Calculated properties

Compound; Symmetry; Theory; Result
ZrPt3; P6_3/mmc; r²SCAN; "unscreened Drude plasma frequency ħω_p 2.39 eV; lowest of the three principal unscreened plasma energies 2.18 eV; energy of the lowest-lying plasmon 12.96 eV; solar absorptance at zero transmittance 44 %; T_lum (film thickness 10 nm) 16 %; spectral width of the hyperbolic regime 0.00 eV"
NaTlAu2Te2; P-3m1; r²SCAN+rVV10; average volume per atom 27.5 Å³/atom